- Mg7S5Se2 (space group R-3m), -0.8% biaxial strain in the (0001) plane: DFT (PBEsol) orientationally averaged effective hole mass (harmonic average) 0.505 m_0, strain energy per atom 1.201 meV atom⁻¹, average in-plane stress (σxx + σyy)/2 (tensile > 0) -1.319 GPa
- MgCdZnSe3 (space group P63mc): GLLB-SC orientationally averaged effective hole mass (harmonic average) 0.539 m_0
- C13H9BrN2O2S (space group P21/c): r2SCAN+D3(BJ) (remark: doubtful) orientationally averaged effective hole mass (harmonic average) 6.295 m_0
- NaC9H7O7 (space group P-1), -1.5% uniaxial strain along [001], other dimensions held: HSE06 hybrid DFT (remark: doubtful) orientationally averaged effective hole mass (harmonic average) 2.382 m_0